Computed values

1. monoclinic Si$_{3}$CGe$_{2}$ (Cm, #8), neutral Si vacancy (VSi) (site 2 of 3), 36-atom cell: r²SCAN DOS within ~0.4 eV of E$_{F}$ 0.108 states/eV per atom
2. hexagonal close-packed Li: HSE06 DOS within ~0.4 eV of E$_{F}$ 0.415 states/eV per atom
3. monoclinic Mn$_{3}$Rh$_{2}$Se$_{8}$ (C2/m, #12): r²SCAN (remark: not the ground state) DOS within ~0.4 eV of E$_{F}$ 0.251 states/eV per atom, spin polarisation in the vicinity of the Fermi level 55.44 %, max. atomic spin moment m$_{s}$ 4.461 Bohr magnetons
4. trigonal Ta$_{2}$NbV$_{2}$N$_{5}$ (P3m1, #156): LDA DOS within ~0.4 eV of E$_{F}$ 0.173 states/eV per atom
5. orthorhombic TaWMo$_{2}$ (Imm2, #44), neutral W on the Mo site (WMo) (next to 2 Mo, 4 Ta and 2 W), 36-atom cell: r²SCAN DOS within ~0.4 eV of E$_{F}$ 0.433 states/eV per atom
6. monoclinic Y$_{2}$RhSi$_{2}$ (C2/m, #12), Pt at the Rh position (PtRh), 1 in 6: r²SCAN DOS within ~0.4 eV of E$_{F}$ 0.561 states/eV per atom
7. cubic Fe$_{2}$Pt (Fd$\bar{3}$m, #227), Ni at the Pt position (NiPt), 1 in 8: OFR2 DOS within ~0.4 eV of E$_{F}$ 0.726 states/eV per atom, spin polarisation in the vicinity of the Fermi level -7.73 %, cell spin magnetic moment 43.81 Bohr magnetons, max. atomic spin moment m$_{s}$ 2.562 Bohr magnetons
8. orthorhombic LiCdTi$_{2}$Al$_{2}$Ga$_{2}$ (Fmm2, #42): r2SCAN-L DOS within ~0.4 eV of E$_{F}$ 0.382 states/eV per atom
9. trigonal TiSnTaSe$_{6}$ (P3m1, #156), Pb at the Sn position (PbSn), 1 in 4: r²SCAN DOS within ~0.4 eV of E$_{F}$ 0.339 states/eV per atom
10. Nb$_{2}$AlC MAX phase: revTPSS DOS within ~0.4 eV of E$_{F}$ 0.371 states/eV per atom
11. monoclinic Si$_{6}$C$_{5}$Ge (Pm, #6), neutral Si vacancy (VSi) (site 1 of 6), 24-atom cell: LDA (remark: doubtful: the average over energy may be far from the value at the Fermi level itself, and can even change the other way) DOS within ~0.4 eV of E$_{F}$ 0.075 states/eV per atom
12. rhombohedral PtPd$_{3}$Cu$_{3}$ (R$\bar{3}$, #148), neutral Pd on the Pt site (PdPt), 28-atom cell: PBEsol DOS within ~0.4 eV of E$_{F}$ 0.938 states/eV per atom
13. trigonal Zr$_{8}$In$_{2}$C$_{3}$N$_{3}$ (P$\bar{3}$m1, #164), neutral Zr vacancy (VZr) (next to 6 N), 48-atom cell: MS-PBEl DOS within ~0.4 eV of E$_{F}$ 0.303 states/eV per atom
14. BaInTeO6 (P312), neutral Ba interstitial, 27-atom cell: HSE06 DOS within ~0.4 eV of E$_{F}$ 0.512 states/eV per atom
15. AlB2-type NbB$_{2}$ (P6/mmm, #191), In at the Nb position (InNb), 1 in 8: r²SCAN DOS within ~0.4 eV of E$_{F}$ 0.342 states/eV per atom
16. hexagonal Ba$_{5}$Ga$_{2}$Al$_{3}$Sn (P$\bar{6}$m2, #187), Cd at the Ga position (CdGa), 25% Cd: r2SCAN+SOC DOS within ~0.4 eV of E$_{F}$ 0.369 states/eV per atom
17. cubic NpH$_{2}$ (Fm$\bar{3}$m, #225), Ti at the Np position (TiNp), 1 in 8: LDA (remark: not the ground state) DOS within ~0.4 eV of E$_{F}$ 1.478 states/eV per atom, spin polarisation in the vicinity of the Fermi level 76.69 %, cell spin magnetic moment 26.18 Bohr magnetons, max. atomic spin moment m$_{s}$ 2.777 Bohr magnetons
18. tetragonal Y$_{2}$RhAl$_{8}$ (P4/mmm, #123), Zn at the Al position (ZnAl) (site 3 of 3), 6.25% Zn: r²SCAN DOS within ~0.4 eV of E$_{F}$ 0.285 states/eV per atom
19. AlIn3N3As (Pm): SCAN DOS within ~0.4 eV of E$_{F}$ 0.078 states/eV per atom
20. rhombohedral Ca$_{4}$HfNb$_{3}$N$_{8}$ (R$\bar{3}$m, #166), neutral Nb vacancy (VNb), 32-atom cell: mBEEF DOS within ~0.4 eV of E$_{F}$ 0.191 states/eV per atom
21. triclinic LiO$_{8}$ (P$\bar{1}$, #2), Na at the Li position (NaLi), 1 in 4: HSE06+D3(BJ) (remark: doubtful: the cells may differ in a second way, such as a distortion that only some of them made, so their differences needn't come from the stated change) DOS within ~0.4 eV of E$_{F}$ 0.151 states/eV per atom
22. hexagonal LaNiP (P6$_{3}$/mmc, #194), Zn at the Ni position (ZnNi), 1 in 12: PBEsol DOS within ~0.4 eV of E$_{F}$ 0.605 states/eV per atom
23. tetragonal HfTi$_{2}$Ga$_{2}$ (P4/mbm, #127), Hg at the Ga position (HgGa), 6.25% Hg: PBEsol (remark: doubtful: the cells may differ in a second way, such as a distortion that only some of them made, so their differences needn't come from the stated change) DOS within ~0.4 eV of E$_{F}$ 1.015 states/eV per atom
24. orthorhombic ScMoB$_{2}$ (Amm2, #38): HSE12+SOC DOS within ~0.4 eV of E$_{F}$ 0.260 states/eV per atom
25. Cu10Sn3 (P63/m), Ag substituting for Cu (site 2 of 4), 1 in 20: PBEsol DOS within ~0.4 eV of E$_{F}$ 0.230 states/eV per atom
26. Co2FeSi (Fm-3m), Zn substituting for Fe, 1 in 8: vdW-DF2 DOS within ~0.4 eV of E$_{F}$ 1.066 states/eV per atom, spin polarisation in the vicinity of the Fermi level -62.72 %, cell spin magnetic moment 39.34 Bohr magnetons, max. atomic spin moment m$_{s}$ 2.779 Bohr magnetons
27. YB4 (P4/mbm), S substituting for B (site 2 of 3), 3.12% S: r²SCAN DOS within ~0.4 eV of E$_{F}$ 0.130 states/eV per atom
28. tetragonal Ca$_{3}$PdAg$_{2}$ (P4/mmm, #123), Pt at the Pd position (PtPd), 1 in 4: PBEsol DOS within ~0.4 eV of E$_{F}$ 0.551 states/eV per atom
29. Ba2Ag4BiAs3 (P-4m2), neutral As vacancy (4-fold site), 30-atom cell: PBEsol DOS within ~0.4 eV of E$_{F}$ 0.277 states/eV per atom
30. Ca2Ga7Ge (P-4m2), neutral Ga vacancy (site 1 of 5), 30-atom cell: PBEsol DOS within ~0.4 eV of E$_{F}$ 0.301 states/eV per atom
31. La5SiTe4 (I4/m), Ba substituting for La (next to 2 Si and 4 Te), 1 in 20: r²SCAN DOS within ~0.4 eV of E$_{F}$ 0.525 states/eV per atom
32. trigonal CaIrSn (P31m, #157): TM DOS within ~0.4 eV of E$_{F}$ 0.496 states/eV per atom